Computed values

Q: What does revPBE give for As substituting for Ge in zinc-blende SiGe (space group F-43m) (1 in 16) (remark: doubtful: it includes the strain energy of another functional's geometry)?
A: The substitution energy E_sub is 0.78 eV.

Q: What does PBEsol give for Mg replacing In (MgIn) in InSb (1 in 16)?
A: The substitution energy E_sub is -0.02 eV.

Task: estimate the PBE result for Ta replacing W (TaW) in NbW₂CN₂ (space group P-6m2, no. 187) (under -2.4% of biaxial strain in the (0001) plane (on the ordered crystal's own axes), 1 in 8) (remark: doubtful: it includes the strain energy of another functional's geometry).
Answer: substitution energy E_sub -1.39 eV

Task: estimate the PBE result for Sb substituting for Ge (site 5 of 15) in SnGe15 (space group P3m1) (1 in 45) (remark: doubtful: it includes the strain energy of another functional's geometry).
Answer: substitution energy E_sub 0.59 eV

Q: What does optB88-vdW give for Bi replacing Rh (BiRh) in RhPtO₄ (space group Cmmm, no. 65) (1 in 4)?
A: The substitution energy E_sub is 0.91 eV.

Q: What does PBE give for Sb replacing S (SbS) (site 1 of 5) in Zn₆S₅Se (space group Cm, no. 8) (1 in 10)?
A: The substitution energy E_sub is 2.96 eV.

Task: estimate the r2SCAN+rVV10 result for Se replacing Te (Se(Te)) in WVS₂Te₂ (space group P-6m2, no. 187) (1 in 8) (remark: doubtful: it includes the strain energy of another functional's geometry).
Answer: substitution energy E_sub -1.05 eV

Q: What does PBE give for Ga replacing Si (GaSi) in CoNi₃Si₈ (space group Pm-3m, no. 221) (1 in 16) (remark: doubtful)?
A: The substitution energy E_sub is 0.03 eV.